Simulation summary

compound, space group, system, theory, remark, result
niobium disulfide (NbS2), P63/mmc, -, rVV10, -, density of states within about 0.4 eV of the Fermi level 0.615 states/eV per atom
Pt4SnS7Se3, P3m1, at p = 1.5 GPa, rev-vdW-DF2, -, density of states within about 0.4 eV of the Fermi level 0.163 states/eV per atom
Mo3NbSe7Te, P3m1, -, LAK, -, density of states within about 0.4 eV of the Fermi level 0.252 states/eV per atom
ReMoS4, P21/m, -, rev-vdW-DF2, -, density of states within about 0.4 eV of the Fermi level 0.300 states/eV per atom
WNbHf4Se6Te6, P1, -, rVV10, -, density of states within about 0.4 eV of the Fermi level 0.409 states/eV per atom
Cr2La3N6, I4/mmm, nonmagnetic calculation, AM05, -, density of states within about 0.4 eV of the Fermi level 0.666 states/eV per atom
Ba3Mg6Pt3Ag2Au, Fmm2, -3% biaxial strain in the (010) plane, DFT (r2SCAN), "doubtful: the average over energy may be far from the value at the Fermi level itself, and can even change the other way", density of states within about 0.4 eV of the Fermi level 0.423 states/eV per atom
Co6Hf3B3Si2Ge, Fmm2, -, HISS, -, density of states within about 0.4 eV of the Fermi level 0.223 states/eV per atom
Cr5B3, I4/mcm, sheared by +3.38% between the [001] and [100] axes, TASK, -, density of states within about 0.4 eV of the Fermi level 0.733 states/eV per atom
In2SnGeGa2Te6, Amm2, -, r²SCAN+SOC, -, density of states within about 0.4 eV of the Fermi level 0.387 states/eV per atom
Li2Au, Pnma, -, hybrid DFT (HSE06), -, density of states within about 0.4 eV of the Fermi level 0.252 states/eV per atom
Sc2Rh4SnGe, P4/nmm, -, DFT-PBEsol, doubtful, density of states within about 0.4 eV of the Fermi level 0.317 states/eV per atom
BaTa4C6, P4/mmm, +1% uniaxial strain along [110], r²SCAN+rVV10, -, density of states within about 0.4 eV of the Fermi level 0.488 states/eV per atom
BiAg2SbSe4, Cmme, -, OFR2, -, density of states within about 0.4 eV of the Fermi level 0.196 states/eV per atom
Pb3Sn2HgTe6, C2/m, -, DFT-PBEsol, -, density of states within about 0.4 eV of the Fermi level 0.265 states/eV per atom
AlPd3PtIr3, C2/c, -, hybrid DFT (HSE06), -, density of states within about 0.4 eV of the Fermi level 0.669 states/eV per atom
MoMnAs, P4/nmm, "+3% uniaxial strain along [100], other dimensions held", DFT-PBEsol, -, "density of states within about 0.4 eV of the Fermi level 0.724 states/eV per atom; largest spin moment on one atom 2.988 μB; energy relative to the unstrained cell 6.246 meV/atom; uniaxial stress, positive in tension 4.519 GPa"
Sc6AlGaO, P42/mmc, -, DFT-PBEsol, -, density of states within about 0.4 eV of the Fermi level 0.957 states/eV per atom; shear modulus (Hill average) 51.48 GPa; Young's modulus (Hill average) 128.6 GPa; highest zone-centre vibration of the computed cell 466.0 cm⁻¹; energy relative to the F-43m order 0.025 meV/atom; Poisson's ratio (Hill average) 0.249
W3TaS7Te, P3m1, -, DFT (LDA), -, density of states within about 0.4 eV of the Fermi level 0.200 states/eV per atom
Pd15Nb2HfSi3, Cmmm, uniaxial strain ∥ [010]: -1.6%, DFT (r2SCAN), -, "density of states within about 0.4 eV of the Fermi level 0.580 states/eV per atom; energy relative to the unstrained cell 2.777 meV/atom; uniaxial stress, positive in tension -3.873 GPa"
Zr2WNbS8, P3m1, at p = 1.5 GPa, GFN1-xTB (tight binding), -, density of states within about 0.4 eV of the Fermi level 0.454 states/eV per atom
TaLa6O12, R-3, -, DFT (r2SCAN), -, density of states within about 0.4 eV of the Fermi level 0.861 states/eV per atom
AgNi2S4, P2/m, at p = 3 GPa, DFT-PBEsol, -, density of states within about 0.4 eV of the Fermi level 0.423 states/eV per atom
Fe9Co2Ni, P4/mmm, -, HSEsol, -, density of states within about 0.4 eV of the Fermi level 0.294 states/eV per atom; spin polarisation near the Fermi level -28.85 %; largest spin moment on one atom 3.082 μB
In2SnSe4, R3m, "R3m ordering, 30% unlike pairs", r²SCAN+rVV10, -, density of states within about 0.4 eV of the Fermi level 0.159 states/eV per atom; energy relative to the R-3m order with 40% unlike pairs -0.102 meV/atom
SrBi4O6Br2, I4/mmm, -, DFT-PBEsol, -, density of states within about 0.4 eV of the Fermi level 0.169 states/eV per atom
HgCrO2, R-3m, spin-parallel state, DFT-PBEsol, -, density of states within about 0.4 eV of the Fermi level 0.496 states/eV per atom; spin polarisation near the Fermi level 85.94 %; largest spin moment on one atom 2.335 μB
ordered TaSe0.75S1.25, Cm, "Cm ordering, 58% unlike pairs", r²SCAN+D3(BJ), -, density of states within about 0.4 eV of the Fermi level 0.439 states/eV per atom
Sc4AsTeSeS, P2/m, -, AM05, -, density of states within about 0.4 eV of the Fermi level 0.477 states/eV per atom
WTaS2Te2, P3m1, "biaxial ε_∥ = -2.4%, (0001) plane", OFR2, "doubtful: the average over energy may be far from the value at the Fermi level itself, and can even change the other way", density of states within about 0.4 eV of the Fermi level 0.519 states/eV per atom
Cu5Ag4Co3, P3m1, -, DFT (r2SCAN), -, density of states within about 0.4 eV of the Fermi level 0.477 states/eV per atom; spin polarisation near the Fermi level -42.67 %; largest spin moment on one atom 2.041 μB
Ni5Fe5Co2, C2/m, -, DFT-PBEsol, -, density of states within about 0.4 eV of the Fermi level 0.981 states/eV per atom; spin polarisation near the Fermi level -43.23 %; largest spin moment on one atom 2.660 μB